DFT results

When MgO (Fm-3m) is measured, the ionisation energy is 6.7 eV (MIES). Calculations on the (1 1 0) facet of MgO (magnesia) (11.9 Å thick layer) with PBEsol yield a valence band maximum below the vacuum level of 4.68 eV.

Calculations on trigonal AlAsGaSb (P3m1, no. 156) with PBE yield a frequency of the lowest Γ-point optical mode (negative values denote imaginary frequencies) of 38.57 1/cm.

With PBEsol, we obtain for the (101̄0) facet of trigonal MnSe₂Zn (P3̄m1, no. 164) (9.8 Å thick layer) a work function Φ of 4.99 eV.

Calculations on P substituting for C in Si3C (P3m1) (25% P) with GFN1-xTB (tight binding) yield a N(E) within ~0.4 eV of EF of 0.176 states/eV per atom.

With PBEsol, we obtain for the (0 0 1) facet of monoclinic GaInS₃ (C2/m, no. 12) (14.0 Å thick layer) a work function Φ of 5.62 eV.

With PBEsol, we obtain for orthorhombic As₂FeMo (Pmn2₁, no. 31) a N(E) within ~0.4 eV of EF of 0.720 states/eV per atom, a degree of spin polarisation around EF of -46.61 % and a largest atomic spin magnetic moment of 1.921 μB.

Calculations on monoclinic Al₃Co₂ (C2/m, no. 12) with PBEsol yield an E_form of -0.37 eV/atom.

Calculations on the (11-20) surface of ZnHgSTe (P3m1) (4.3 Å film) with HSE06+D3(BJ) yield a computed E_gap of 2.93 eV.

With PBE, we obtain for the (112̄0) facet of hexagonal lithium phosphide (6.3 Å thick layer) a valence band maximum below the vacuum level of 4.08 eV.

With r2SCAN, we obtain for the neutral point defect Te(Ge) in rhombohedral GeSb₂Te₄ (GST124) (R3̄m, no. 166) (28-site supercell, all Δμ = 0 relative to the elemental phases) a formation enthalpy of 0.15 eV.

With PBEsol, we obtain for the (0 1 0) facet of monoclinic CGeSi (C2/m, no. 12) (6.9 Å thick layer) (remark: doubtful: it includes the strain energy of another functional's geometry) a surface formation energy of 1.24 J m⁻².

Measurements on GaP (F-43m) find a longitudinal speed of sound of 6.33 km/s, a transverse speed of sound of 3.75 km/s and a Debye temperature of 445 K (zincblende). With PBE, we obtain for GaP (gallium(III) phosphide) an isotropic aggregate VP of 6.065 km s⁻¹, a shear sound speed (polycrystalline) of 3.603 km s⁻¹ and a Debye temperature ΘD from the average sound velocity of 431.6 K.

Calculations on hexagonal BrCl₂Na₃ (P6̄m2, no. 187) with MACE-MPA-0 (machine-learned potential) yield an elastic stiffness constant C44 of 2.85 GPa, a VRH Poisson's ratio of 0.331, an isotropic aggregate VP of 3.552 km s⁻¹, a shear sound speed (polycrystalline) of 1.784 km s⁻¹ and a Debye temperature ΘD from the average sound velocity of 203.5 K.

With PBE, we obtain for the point defect N(C) (site 3 of 3) in rhombohedral C₅Ta₂Zr₃ (R3̄m, no. 166) (x_N = 20%) a N(E) within ~0.4 eV of EF of 0.274 states/eV per atom.

With PBE+D3(BJ), we obtain for a nanosheet of rhombohedral PtTe (R3̄m, no. 166) (1 monolayer) a work function Φ of 4.59 eV.

Calculations on ZrTiSi2 (Pmn21) with PBE yield a frequency of the lowest Γ-point optical mode (negative values denote imaginary frequencies) of 155.8 1/cm.